{"compound": "amorphous SiO2 with 4.1 OH per nm²", "system": "reaction O-H* + HfCl4 → O-HfCl3* + HCl at a full inhibitor layer of benzotriazole (bound by benzotriazole + OH* → C6H4N3* + H2O; 2.1 per nm²), less one molecule per cell,, 1.45 nm² cell, gas at 10 Pa", "method": "transition-state theory on HSE06-D3(BJ)//r²SCAN+rVV10", "remark": "not checked against measurements; one patch of a glass that a learned potential made; the reference layer relaxed to a lower form; the slab has a lower form; with estimated vibrations", "log10 of the net rate per site in s⁻¹, ignoring competing reactions (150 °C)": -1.8, "log10 of the net rate per site in s⁻¹, ignoring competing reactions (250 °C)": 0.9, "log10 of the net rate per site in s⁻¹, ignoring competing reactions (350 °C)": 1.3}
{"compound": "amorphous HfO2 with 6.7 OH per nm²", "system": "reaction Zr(NMe2)4 → ZrC8H24N4(H)* (in which the surface's O-H bond parts, with what it took from the surface in brackets; Zr(NMe2)4 = tetrakis(dimethylamido)zirconium), 1.19 nm² cell, gas at 10 Pa", "method": "transition-state theory on HSE06-D3(BJ)//r²SCAN+rVV10", "remark": "r2SCAN+rVV10 missed its lab check on sticking probabilities; from a constrained structure, not a true saddle; one patch of a glass that a learned potential made; the product can fall back, so it assumes a further step that takes 1 s; with estimated vibrations", "log10 of the net rate per site in s⁻¹, ignoring competing reactions (150 °C)": 4.2, "log10 of the net rate per site in s⁻¹, ignoring competing reactions (250 °C)": 4.1, "log10 of the net rate per site in s⁻¹, ignoring competing reactions (350 °C)": 2.3, "log10 of the net rate per site in s⁻¹, ignoring competing reactions (450 °C)": -0.9}
{"compound": "bare Mo(110)", "system": "reaction [C4H9S]* + Mo(NMe2)4 → NMe2* + [C4H9S]Mo(NMe2)3 (Mo(NMe2)4 = tetrakis(dimethylamido)molybdenum) at a full inhibitor layer of butanethiol (bound by BuSH → C4H9S* + ½ H2; 5.9 per nm²), 1.54 nm² cell, gas at 10 Pa", "method": "transition-state theory on optB88-vdW//r²SCAN+rVV10", "remark": "not checked against measurements; an inhibitor lifts off the surface, over an unknown barrier; from a constrained structure, not a true saddle; the final products' energy is unknown; with estimated vibrations", "log10 of the net rate per site in s⁻¹, ignoring competing reactions (150 °C)": -82.1, "log10 of the net rate per site in s⁻¹, ignoring competing reactions (250 °C)": -67.4, "log10 of the net rate per site in s⁻¹, ignoring competing reactions (350 °C)": -57.4}
{"compound": "hydroxylated monoclinic ZrO2(-111), with 4.5 bridging OH per nm²", "system": "reaction Ru(tmm)(CO)3 → Ru(tmm)(CO)2* + CO (Ru(tmm)(CO)3 = tricarbonyl(trimethylenemethane)ruthenium) at a full inhibitor layer of trimethoxy(propyl)silane (bound by Si(nPr)(OMe)3 + H* → SiC5H13O2* + CH4O; 2.3 per nm²), less one molecule per cell,, 1.33 nm² cell, gas at 10 Pa", "method": "transition-state theory on optB88-vdW//r²SCAN+rVV10", "remark": "not checked against measurements; with estimated vibrations", "log10 of the net rate per site in s⁻¹, ignoring competing reactions (150 °C)": -10.4, "log10 of the net rate per site in s⁻¹, ignoring competing reactions (250 °C)": -7.2, "log10 of the net rate per site in s⁻¹, ignoring competing reactions (350 °C)": -6.1}
{"compound": "clean W(110) surface", "system": "reaction HfI4 → HfI3* + I* at a full inhibitor layer of butanal (bound by butanal → C4H7O* + ½ H2; 4.0 per nm²), 1.48 nm² cell, gas at 10 Pa", "method": "transition-state theory on rev-vdW-DF2//r²SCAN+rVV10", "remark": "not checked against measurements; from a constrained structure, not a true saddle; the inhibitors move aside, over an unknown barrier; the product can fall back, so it assumes a further step that takes 1 s; with estimated vibrations", "log10 of the net rate per site in s⁻¹, ignoring competing reactions (150 °C)": -22.6, "log10 of the net rate per site in s⁻¹, ignoring competing reactions (250 °C)": -19.9, "log10 of the net rate per site in s⁻¹, ignoring competing reactions (350 °C)": -18.9}
{"compound": "bare Ru(0001)", "system": "reaction Ti(NMe2)4 → C8H23N4Ti* + H* (by C-H scission; Ti(NMe2)4 = tetrakis(dimethylamido)titanium), 1.01 nm² cell, gas at 10 Pa", "method": "transition-state theory on rev-vdW-DF2//r²SCAN+rVV10", "remark": "this method missed its lab check on sticking probabilities; crowded by its periodic images", "log10 of the net rate per site in s⁻¹, ignoring competing reactions (150 °C)": 4.2, "log10 of the net rate per site in s⁻¹, ignoring competing reactions (250 °C)": 4.2, "log10 of the net rate per site in s⁻¹, ignoring competing reactions (350 °C)": 4.1, "log10 of the net rate per site in s⁻¹, ignoring competing reactions (450 °C)": 4.1}
{"compound": "β-Si3N4(0001) with 6.0 OH/nm² and 6.0 NH/nm²", "system": "reaction [C4H12NSi]* + Ru(tmm)(CO)3 → [C4H12NSi]Ru(tmm)(CO)2* + CO (Ru(tmm)(CO)3 = tricarbonyl(trimethylenemethane)ruthenium) at a full inhibitor layer of bis(dimethylamino)dimethylsilane (bound by SiMe2(NMe2)2 + H* → SiC4H12N* + C2H7N; 2.0 per nm²), 1.50 nm² cell, gas at 10 Pa", "method": "transition-state theory on ωB97M-V//r²SCAN+rVV10", "remark": "not checked against measurements; an unconfirmed saddle; the slab has a lower form; with estimated vibrations", "log10 of the net rate per site in s⁻¹, ignoring competing reactions (150 °C)": -18.0, "log10 of the net rate per site in s⁻¹, ignoring competing reactions (250 °C)": -14.7, "log10 of the net rate per site in s⁻¹, ignoring competing reactions (350 °C)": -12.4}
{"compound": "amorphous Ta2O5 with 4.7 OH per nm²", "system": "reaction O-H* + MoO2Br2 → O-MoOBr2(OH)*, 1.27 nm² cell, gas at 10 Pa", "method": "transition-state theory on rev-vdW-DF2//r²SCAN+rVV10", "remark": "this method missed its lab check on sticking probabilities; a higher saddle may lie on the way; includes a surface proton's move; one patch of a glass that a learned potential made; other bonds change too; the product can fall back, so it assumes a further step that takes 1 s; the slab has a lower form; with estimated vibrations", "log10 of the net rate per site in s⁻¹, ignoring competing reactions (150 °C)": 0.1, "log10 of the net rate per site in s⁻¹, ignoring competing reactions (250 °C)": -2.1, "log10 of the net rate per site in s⁻¹, ignoring competing reactions (350 °C)": -4.1, "log10 of the net rate per site in s⁻¹, ignoring competing reactions (450 °C)": -5.5}